First-principles data

When orthorhombic beryllium indium fluoride BeIn₂F₄ [Pnma] is calculated with r2SCAN, the theoretical Kane parameter Ep for the transition across the lowest direct bandgap is 0.19 eV.

When cubic Ba-Au compound BaAu [Pm-3m] is calculated with r2SCAN, the ΔHf is -0.76 eV per atom.

When tetragonal Zr₄Si₃Sb₅ [P-4m2] is calculated with r2SCAN+rVV10, for the best-conducting or the mean polarisation, the lowest plasmon energy (best-conducting or mean polarization) is 17.50 eV.

When orthorhombic cesium silver oxide CsAgO [Cmcm] is calculated with r2SCAN+rVV10, the ΔHf is -0.84 eV per atom.

We ran r2SCAN+rVV10 on hexagonal thallium magnesium chloride [P6₃/mmc] and found that its magnetic moment per atom is 0.00 Bohr magnetons per atom.

We ran r2SCAN on orthorhombic potassium magnesium zinc oxide K₄MgZnO₄ [Pban] and found that its density is 3.08 g/cm^3, its decomposition energy (negative if stable) is 16 meV atom⁻¹ and its cohesive energy is 3.48 eV per atom.

We ran r2SCAN+rVV10 on monoclinic sodium beryllium aluminum fluoride Na₂Be₃Al₂F₁₄ [P2₁/m] and found that its lowest zone-center optical phonon frequency is -44 cm⁻¹ and its highest phonon frequency at Γ with the non-analytical term correction is 947 cm⁻¹.

We ran r2SCAN on trigonal Bi₂SeS₂ [P-3m1] and found that its density is 6.52 g/cm^3, its decomposition energy (negative if stable) is 38 meV atom⁻¹ and its cohesive energy is 2.99 eV per atom.